Relaxed structures from a DFT study of La on Hf's site near the interface of amorphous HfO2 on amorphous InGaZn4O7

They can include metastable forms and reference structures, such as a clean host or a free molecule. Learned potentials proposed many of the starting structures, and made any amorphous part.

A periodic cell (Ga22Hf79In22LaO314Zn88, charge -1), relaxed in HSE06:
526
Lattice="11 11 0 -11 11 0 0 0 26.5684" pbc="T T T"
O -6.612 8.602 0.113
O 4.378 8.608 0.125
O 2.932 6.474 0.647
O -0.05 7.111 0.552
O 2.941 17.463 0.636
O -0.056 18.105 0.573
In 1.503 2.507 0.819
In 1.481 13.517 0.834
O -4.228 8.953 0.9
O 6.76 8.959 0.918
O -1.287 9.492 0.894
O -1.3 20.493 0.917
Zn 0.156 10.786 1.05
Zn 0.144 21.79 1.038
Zn -3.66 7.088 1.097
Zn -3.672 18.094 1.119
O -4.838 5.537 1.329
O -4.844 16.537 1.33
O 1.286 4.462 1.427
Zn -8.161 8.367 1.394
Zn 2.848 8.364 1.431
Zn -5.087 12.772 1.396
Zn 5.899 12.776 1.413
O -9.157 9.961 1.497
O 1.849 9.957 1.517
O -5.835 10.96 1.512
O 5.152 10.965 1.525
O 1.297 15.472 1.459
In -3.02 10.493 1.567
In 7.966 10.501 1.58
O -0.122 1.586 2.008
Zn 4.413 6.041 1.962
O -0.123 12.585 2.016
Zn 4.409 17.025 1.953
Zn -7.681 11.054 2.137
Zn -0.829 7.919 2.176
Zn 3.312 11.062 2.166
Zn -0.835 18.921 2.197
O -3.17 12.41 2.3
O 7.823 12.421 2.304
O -8.359 12.865 2.444
Zn -5.469 9.144 2.479
Zn 5.521 9.142 2.501
O 2.63 12.873 2.463
O -5.566 14.189 2.598
O 5.418 14.205 2.603
O -2.097 4.11 2.68
Zn -4.076 4.356 2.699
O -2.1 15.11 2.682
Zn -4.078 15.359 2.697
Ga -1.687 2.349 2.755
O -2.566 7.226 2.776
O -6.782 7.812 2.844
Ga -1.69 13.35 2.755
O -2.573 18.23 2.792
O 4.216 7.806 2.879
Zn 1.482 5.163 3.168
Zn 1.482 16.166 3.204
O 3.46 5.407 3.592
O -3.959 9.937 3.565
O 7.04 9.941 3.578
O 3.462 16.422 3.611
Zn 0.997 1.835 3.691
O 0.126 6.491 3.658
Zn 0.995 12.848 3.712
In -7.251 14.207 3.707
In 3.747 14.203 3.731
O 0.119 17.488 3.671
O -0.741 9.156 3.923
O -0.738 20.155 3.933
O -7.018 10.577 3.998
O 3.974 10.591 4.028
In -1.944 5.688 4.111
In -1.953 16.689 4.12
O 1.734 3.519 4.4
Zn -2.79 8.645 4.392
Zn 8.207 8.656 4.421
Zn -5.221 11.232 4.369
Zn 5.777 11.202 4.412
O 1.742 14.527 4.434
O -1.034 1.869 4.495
O -1.029 12.875 4.493
O -3.892 4.865 4.622
Ga 3.608 7.029 4.608
O 2.188 8.351 4.589
O -3.904 15.877 4.617
Ga 3.642 18.068 4.558
O 2.19 19.338 4.591
Zn -0.856 10.938 4.706
Zn 10.135 10.933 4.723
Ga 0.408 7.939 4.77
Ga 0.404 18.934 4.78
O -5.987 13.078 5.029
O 5.022 13.069 5.049
O -9.724 11.298 5.076
O 1.272 11.299 5.093
Ga -8.265 10.027 5.155
Ga 2.731 10.025 5.181
Zn -4.635 14.365 5.48
Zn 6.373 14.356 5.487
O -2.707 7.183 5.655
O -5.939 7.387 5.674
O 5.041 7.384 5.706
O -2.721 18.184 5.669
O -0.944 4.95 5.848
Zn 1.06 4.676 5.872
Zn 1.046 15.673 5.913
O -0.956 15.946 5.854
Zn -1.428 3.051 6.087
Zn -4.465 6.141 6.067
O -2.095 10.442 6.105
O 8.901 10.412 6.117
Zn -1.427 14.05 6.088
Zn -4.477 17.149 6.069
O 2.389 6.082 6.216
O 2.359 17.072 6.301
O 6.005 10.825 6.403
O -4.985 10.866 6.364
Ga 1.192 1.344 6.627
O 0.1 7.936 6.578
O 0.071 18.921 6.579
Zn -5.636 8.996 6.718
Ga 1.2 12.33 6.653
O -3.229 13.432 6.728
O 7.775 13.408 6.739
Zn 5.315 8.946 6.836
Zn -6.322 12.322 6.763
Zn 4.687 12.296 6.778
O 0.48 2.991 6.899
O -7.688 9.505 6.859
O 3.268 9.486 6.902
Ga -3.316 11.526 6.929
Ga 7.679 11.491 6.949
O 0.47 13.972 6.919
O -5.637 15.513 6.876
O 5.377 15.515 6.891
In -1.517 6.56 7.301
Zn -0.823 9.573 7.331
In -1.54 17.558 7.313
O -8.143 12.13 7.375
O 2.869 12.109 7.396
Zn -0.815 20.56 7.367
Zn 3.723 5.33 7.458
Zn 2.023 7.684 7.543
Zn 3.718 16.297 7.471
Zn 1.972 18.633 7.566
O 0.123 0.291 7.697
O 0.143 11.271 7.724
O -3.333 5.505 7.963
O -3.371 16.548 7.982
O -4.649 8.343 8.311
O 6.283 8.345 8.434
Ga -8.318 10.458 8.439
In 6.6 14.645 8.416
In -4.418 14.694 8.417
Ga 2.678 10.453 8.504
O 5.264 13.01 8.514
O -5.762 13.055 8.496
Zn 0.653 3.896 8.689
O -0.305 5.584 8.725
O -1.638 8.395 8.703
O -3.307 11.28 8.737
Zn 0.66 14.883 8.708
O -0.315 16.561 8.705
O 3.507 6.893 8.766
O 7.71 11.252 8.758
O -1.611 19.399 8.761
O 1.464 20.096 8.815
O 2.61 4.161 8.906
O 1.484 9.078 8.897
O 2.628 15.139 8.878
O 3.502 17.894 8.861
Zn -7.673 13.372 9.204
Zn 3.346 13.353 9.205
Ga 0.279 0.918 9.426
Zn -6.346 8.362 9.419
O -6.779 10.262 9.539
Ga 0.271 11.925 9.453
In -4.215 6.441 9.569
O 4.209 10.258 9.638
Zn 5.779 11.514 9.626
Zn -5.25 11.562 9.598
In -4.255 17.513 9.6
Zn 4.576 8.323 9.694
O -0.308 2.588 9.762
In -3.333 9.368 9.767
In 7.724 9.353 9.846
O -8.918 11.776 9.8
O 2.074 11.804 9.819
O -0.278 13.598 9.817
O 5.383 15.894 9.999
O -5.636 15.952 10.027
In -0.144 8.928 10.222
In -0.055 19.954 10.287
In 3.319 5.567 10.414
O -0.88 10.882 10.364
O 10.154 10.906 10.41
Zn -2.749 12.376 10.433
Zn 8.313 12.377 10.417
O 7.406 14.138 10.396
O -3.63 14.151 10.383
In 3.334 16.477 10.427
Ga -0.713 16.926 10.433
Ga -0.709 5.908 10.461
O -4.892 7.956 10.794
O -2.553 17.136 10.848
O -2.548 6.11 10.876
O 6.254 8.061 10.944
O -6.92 13.122 11.047
O 4.084 13.141 11.049
O 0.549 18.119 11.009
O 0.477 7.162 11.079
O -4.102 11.017 11.086
O 6.978 11.028 11.119
O -2.099 8.9 11.436
Zn -5.419 14.392 11.351
Zn 5.609 14.369 11.359
In -7.634 11.01 11.505
O -1.981 19.897 11.517
Zn -2.527 4.27 11.65
O 3.757 7.363 11.571
In 3.357 11.066 11.557
Zn -2.567 15.292 11.618
Zn -0.18 2.591 11.714
O -0.502 4.538 11.701
O -0.572 15.583 11.699
O -9.339 9.745 11.837
Zn -0.208 13.664 11.776
O 1.608 9.972 11.978
O 2.423 4.737 12.123
Zn 2.043 8.115 12.058
O 2.29 15.648 12.06
O 3.753 17.856 12.07
Zn 2.104 18.894 12.062
Zn -1.581 10.643 12.212
Zn 9.413 10.659 12.277
O -1.898 12.636 12.267
O 9.116 12.654 12.311
O -6.278 9.69 12.394
Zn -8.224 13.694 12.405
Zn 2.762 13.74 12.422
Zn -2.745 7.44 12.507
Ga -5.814 7.955 12.47
Zn -2.723 18.407 12.5
Ga 5.178 8.066 12.601
O 4.781 9.876 12.613
O 1.127 1.616 12.743
Zn -4.737 10.823 12.938
Zn 0.66 5.55 13.019
Zn 6.451 10.849 12.98
O 1.034 12.925 13.016
O -5.782 15.065 13.144
O 5.16 15.062 13.142
Zn 0.531 16.532 13.059
O -4.509 7.079 13.422
O 6.536 7.078 13.432
Zn -9.906 10.714 13.473
O -7.081 11.841 13.467
O 3.707 12.047 13.481
O -2.789 15.128 13.545
O -2.808 4.161 13.568
Zn 3.497 16.202 13.591
O 1.459 7.266 13.679
Zn 1.038 10.959 13.715
O 1.387 18.252 13.726
Zn 3.529 4.966 13.778
O -4.419 12.639 13.785
O 6.558 12.685 13.785
Ga -2.706 13.296 13.841
O -1.441 17.677 13.829
O -1.548 6.842 13.887
O -0.805 10.04 13.856
Ga 8.276 13.331 13.869
O -0.757 21.039 13.933
Zn -4.517 5.128 13.995
Zn -4.477 16.13 13.985
O 3.067 3.123 14.317
Zn -0.232 8.188 14.277
O -3.865 9.639 14.286
O 7.236 9.652 14.325
O 2.988 14.322 14.417
Zn -0.306 19.144 14.366
O -0.052 4.662 14.623
O 4.518 8.243 14.626
Zn 4.088 10.353 14.609
O -0.03 15.335 14.631
O -6.543 8.396 14.748
Hf -6.133 13.268 14.713
Hf 4.824 13.314 14.675
Zn -6.968 10.36 14.772
O 2.2 9.832 14.924
La 0.904 2.66 15.002
Hf 1.186 13.788 15.017
O -8.955 10.042 15.055
O -1.707 12.539 15.177
O 9.335 12.584 15.166
Hf -1.735 5.423 15.346
Hf -1.719 16.279 15.312
O 3.105 5.831 15.441
Hf 2.574 7.788 15.367
Hf -2.267 10.367 15.365
O 3.103 16.902 15.417
Hf 2.54 18.833 15.386
Hf -4.511 7.935 15.507
Hf 6.553 7.889 15.52
Hf 8.807 10.323 15.483
O -3.784 5.974 15.621
O 0.975 11.964 15.649
O -3.711 16.935 15.61
O 4.821 11.76 16.004
O -5.828 14.859 16.009
O 5.139 14.86 16.004
O 0.638 7.951 16.1
O -2.562 8.411 16.137
O -6.23 11.777 16.11
O 0.629 18.9 16.136
O -2.492 19.345 16.122
O -2.789 14.778 16.211
O -2.745 3.86 16.253
O 0.638 1.199 16.587
O -0.725 10.033 16.575
O -3.454 11.474 16.582
O 7.635 11.478 16.642
O 1.891 14.412 16.839
O -0.728 20.963 16.791
O 2.075 3.385 16.937
Hf 1.324 10.336 16.871
O -5.69 6.561 17.026
O 5.387 6.602 16.994
O -5.134 9.12 17.039
O 5.877 9.146 16.975
Hf 3.474 4.748 17.146
Hf -9.679 10.348 17.111
Hf 3.43 15.765 17.098
O -1.224 17.002 17.09
O -1.201 6.102 17.174
O -8.076 8.798 17.166
O 2.907 8.779 17.16
Hf -2.243 13.09 17.212
Hf 8.841 13.145 17.236
Hf -4.39 4.729 17.369
Hf -0.893 8.099 17.445
Hf -4.356 15.735 17.37
Hf -0.82 18.957 17.551
Hf -5.143 11.094 17.72
Hf 5.868 11.108 17.674
O -0.682 3.54 18.041
O -0.738 14.507 18.049
O 1.973 11.738 18.093
Hf -6.537 7.949 18.193
Hf 4.486 7.959 18.169
O -0.852 12.03 18.303
O 7.255 13.813 18.283
O -3.723 13.877 18.322
Hf 1.013 2.241 18.418
O 3.031 6.284 18.419
O -8.868 11.586 18.446
O 2.961 17.261 18.383
O -0.984 1.057 18.512
Hf 0.919 13.33 18.523
O -6.054 15.291 18.509
O 4.873 15.258 18.481
O 0.358 9.407 18.614
O 0.536 20.201 18.714
O -3.334 5.814 18.752
O -3.304 16.847 18.757
O -2.225 8.672 18.936
O 4.704 9.911 18.933
O -6.28 9.902 19.004
O -3.521 11.281 19.048
O -2.194 19.631 18.973
O 7.365 11.197 19.126
Hf -1.435 5.107 19.174
O -5.868 12.521 19.247
O 5.081 12.509 19.222
Hf -1.427 16.097 19.187
O 0.155 17.628 19.204
O 2.271 14.804 19.289
O 2.317 3.808 19.351
O 0.332 6.874 19.362
Hf -1.651 10.622 19.586
Hf 9.238 10.608 19.655
O -5.39 7.423 19.845
O 5.614 7.439 19.837
Hf 1.835 5.663 20.141
Hf 4.154 14.235 20.08
Hf -6.801 14.272 20.095
Hf 1.787 16.667 20.109
O -2.367 3.607 20.33
Hf -3.35 7.677 20.282
Hf -3.797 12.999 20.328
Hf 7.151 12.984 20.314
Hf -3.347 18.65 20.3
Hf 1.044 8.749 20.37
O -2.351 14.607 20.394
O 0.584 2.032 20.51
O 0.601 12.968 20.512
O 2.384 10.297 20.591
Hf -6.636 11.016 20.59
Hf 4.343 10.961 20.557
Hf 1.127 19.894 20.558
O -0.101 4.703 20.746
O 2.69 18.558 20.709
O 2.685 7.56 20.78
O -8.571 10.364 20.788
O -0.088 15.641 20.785
O -2.04 6.393 20.926
O -2.033 12.111 20.874
O -0.146 10.312 21.05
O 8.872 12.107 20.952
O -2.059 17.356 20.972
O -5.086 14.433 21.131
O 5.868 14.427 21.106
O -0.185 21.374 21.077
O -7.629 12.734 21.202
O 3.313 12.66 21.167
O 3.536 15.977 21.222
O 3.597 5.023 21.265
O -2.672 9.506 21.3
O 8.307 9.495 21.34
Hf -1.031 2.725 21.543
O -4.841 11.53 21.467
O 6.103 11.541 21.485
Hf -0.995 13.725 21.585
Hf 4.682 7.332 21.686
Hf -6.32 7.373 21.69
Hf 1.571 11.713 21.841
O -6.257 9.433 21.88
O 4.724 9.415 21.862
Hf -9.422 11.887 21.858
O -0.051 7.944 22.063
O -0.066 18.922 22.068
O -4.284 7.946 22.157
O 6.698 7.946 22.172
O 1.373 16.885 22.342
O 1.385 5.859 22.356
Hf -0.805 5.883 22.462
Hf -0.82 16.863 22.488
O -5.289 5.884 22.681
O 5.756 5.868 22.692
Hf -4.38 10.002 22.69
Hf 6.596 10.011 22.696
O -3.154 13.522 22.703
O 7.809 13.554 22.705
O 1.695 3.123 22.907
Hf -1.098 9.849 22.866
O 1.681 14.176 22.926
Hf -1.097 20.855 22.904
O -0.176 1.153 22.986
O -9.545 9.651 23.038
O 1.549 9.71 23.017
O -0.173 12.117 22.962
Hf -4.475 15.048 23.001
Hf 6.49 15.058 22.984
Hf 2.893 15.606 23.139
O -0.725 3.919 23.188
Hf 2.898 4.578 23.161
O -0.722 14.91 23.234
O -2.742 5.477 23.436
O 3.596 7.316 23.396
Hf 1.564 7.678 23.422
O 3.562 18.333 23.385
O -2.731 16.465 23.487
Hf 1.518 18.64 23.49
O -2.717 10.859 23.574
O 8.272 10.869 23.585
O -6.4 14.453 23.639
O 4.582 14.456 23.631
O -2.155 8.246 23.785
O -8.566 11.899 23.766
O 2.381 11.949 23.778
O -2.154 19.247 23.808
Hf -3.895 7.068 24.104
Hf -3.901 18.068 24.11
O -5.287 11.596 24.267
O 5.706 11.602 24.27
Hf 0.455 2.479 24.509
O -0.022 6.726 24.481
O -4.923 8.891 24.492
O 6.071 8.898 24.504
Hf 0.5 13.449 24.501
O -0.057 17.703 24.518
Hf -3.251 12.485 24.647
Hf 7.721 12.497 24.646
O 2.466 5.654 24.842
O -0.256 9.697 24.782
O 2.431 16.685 24.829
O -0.281 20.711 24.834
Zn -1.917 4.149 24.882
Hf -6.948 12.84 24.856
Hf 4.045 12.853 24.862
Zn -1.889 15.121 24.926
Hf -9.195 10.41 24.992
Hf 1.817 10.41 24.995
O -3.848 14.544 25
O 7.132 14.573 24.982
O -1.506 2.111 25.146
O -1.475 13.079 25.14
O -5.407 6.12 25.275
O 5.594 6.118 25.283
O 2.122 8.393 25.262
O 2.116 19.401 25.299
O 2.351 2.916 25.519
Hf -7.1 7.149 25.46
Hf 3.899 7.15 25.472
Hf -1.143 8.087 25.638
O 2.366 13.917 25.554
O -0.061 4.138 25.714
Hf -1.167 19.09 25.675
O -7.361 11.006 25.792
O 3.641 11.007 25.776
O -0.034 15.095 25.756
O -2.803 6.983 25.909
O -2.822 17.995 25.932
O 0.812 0.895 26.042
Hf -5.45 10.174 26.054
Hf 5.547 10.175 26.065
O 0.823 11.88 26.055
O -3.739 11.391 26.33
O 7.255 11.395 26.335
Zn -5.127 15.387 26.275
Zn 5.876 15.391 26.277
Hf 1.076 5.647 26.369
O -5.963 13.609 26.402
O 5.052 13.606 26.399
Hf 1.072 16.638 26.393
